DFT results

## AgPb3 (Pm-3m, No. 221)
GGA-PBEsol results
electronic density of states near the Fermi level (within about 0.2 eV): 0.582 states/eV per atom

## ZrNbO4 (R-3m, No. 166)
revTPSS results
electronic density of states near the Fermi level (within about 0.2 eV): 0.914 states/eV per atom

## Mo2RhPtAl4 (R-3m, No. 166), at p = 12 GPa
r2SCAN+rVV10 results
electronic density of states near the Fermi level (within about 0.2 eV): 0.995 states/eV per atom
largest single-site spin moment (m_max): 1.128 μ_B

## NbWS2Se2 (P3m1, No. 156)
LDA results
electronic density of states near the Fermi level (within about 0.2 eV): 0.457 states/eV per atom

## MoP (P-6m2, No. 187)
r²SCAN results
electronic density of states near the Fermi level (within about 0.2 eV): 0.372 states/eV per atom
Fermi-surface average of v_F: 6.416 10⁵ m/s

## ZrWC2 (P-6m2), +1.2% biaxial strain in the (0001) plane
GGA-PBEsol results
electronic density of states near the Fermi level (within about 0.2 eV): 0.646 states/eV per atom
Fermi-surface average of v_F: 3.012 10⁵ m/s
strain energy: 5.708 meV per atom
avg. in-plane stress (+ = tension): 7.000 GPa

## LuVMo2 (P2/m, No. 10)
WC results
electronic density of states near the Fermi level (within about 0.2 eV): 1.014 states/eV per atom
Fermi-surface average of v_F: 3.652 10⁵ m/s

## Ti3Mn3InSb (Amm2, No. 38), +2.4% (001) biaxial strain
WC results
remark: doubtful
electronic density of states near the Fermi level (within about 0.2 eV): 0.840 states/eV per atom
spin polarisation in the vicinity of the Fermi level: -14.72 %
largest single-site spin moment (m_max): 2.561 μ_B

## MnRhNiSn (F-43m, No. 216)
r²SCAN results
electronic density of states near the Fermi level (within about 0.2 eV): 0.695 states/eV per atom
Fermi-surface average of v_F: 4.304 10⁵ m/s
spin polarisation in the vicinity of the Fermi level: -45.26 %
largest single-site spin moment (m_max): 3.921 μ_B

## Fe3Co (Cmmm, No. 65), under uniaxial strain of +1.5% in the [010] direction
LDA results
electronic density of states near the Fermi level (within about 0.2 eV): 0.830 states/eV per atom
Fermi-surface average of v_F: 3.199 10⁵ m/s
spin polarisation in the vicinity of the Fermi level: -18.76 %
largest single-site spin moment (m_max): 2.513 μ_B

## α-Sc
GGA-PBE results
electronic density of states near the Fermi level (within about 0.2 eV): 2.001 states/eV per atom
Fermi-surface average of v_F: 2.346 10⁵ m/s

## HfWC (P3m1, No. 156)
rev-vdW-DF2 results
electronic density of states near the Fermi level (within about 0.2 eV): 0.311 states/eV per atom
Fermi-surface average of v_F: 2.242 10⁵ m/s

## AlB2-type TaB2
PW91 results
electronic density of states near the Fermi level (within about 0.2 eV): 0.339 states/eV per atom
Fermi-surface average of v_F: 8.726 10⁵ m/s

## CaZrNP (R3m, No. 160)
LDA results
electronic density of states near the Fermi level (within about 0.2 eV): 0.168 states/eV per atom
Fermi-surface average of v_F: 5.415 10⁵ m/s

## orthorhombic SrCuO2, -0.5% (001) biaxial strain
PBE+D3(BJ) results
electronic density of states near the Fermi level (within about 0.2 eV): 0.177 states/eV per atom

## HfMoN2 (P-6m2, No. 187), [11-20]–[1-100] shear strain: +1.5%
GGA-PBEsol results
electronic density of states near the Fermi level (within about 0.2 eV): 0.427 states/eV per atom
Fermi-surface average of v_F: 4.885 10⁵ m/s
stress in shear: 0.602 GPa

## NbSiC2 (P63mc, No. 186), uniaxial ε_[11-20] = -2.4%, ε_⊥ = 0
GGA-PBE results
electronic density of states near the Fermi level (within about 0.2 eV): 0.439 states/eV per atom
strain energy: 8.413 meV per atom
stress along the uniaxial loading direction (positive for tension): -9.082 GPa

## SbPt7 (Fm-3m)
GGA-PBE results
electronic density of states near the Fermi level (within about 0.2 eV): 1.074 states/eV per atom

## rock-salt LaTe (Fm-3m)
GGA-PBEsol results
electronic density of states near the Fermi level (within about 0.2 eV): 0.677 states/eV per atom
Fermi-surface average of v_F: 6.560 10⁵ m/s

## Ti2CSi (Pmm2), +1.6% biaxial strain in the (001) plane
GGA-PBEsol results
electronic density of states near the Fermi level (within about 0.2 eV): 0.581 states/eV per atom
Fermi-surface average of v_F: 2.292 10⁵ m/s
strain energy: 5.504 meV per atom
avg. in-plane stress (+ = tension): 4.784 GPa

## KBi2 (Fd-3m)
revPBE results
remark: doubtful
electronic density of states near the Fermi level (within about 0.2 eV): 0.616 states/eV per atom

## TaWMoP3 (Cm, No. 8), ε_biax = -3% in the (100) plane, all other strains zero
LDA results
electronic density of states near the Fermi level (within about 0.2 eV): 0.458 states/eV per atom

## AgIn2 (P-3m1)
GGA-PBE results
electronic density of states near the Fermi level (within about 0.2 eV): 0.339 states/eV per atom
Fermi-surface average of v_F: 10.49 10⁵ m/s

## delta′-Ti2N, +1.5% (001) biaxial strain
GGA-PBE results
electronic density of states near the Fermi level (within about 0.2 eV): 0.458 states/eV per atom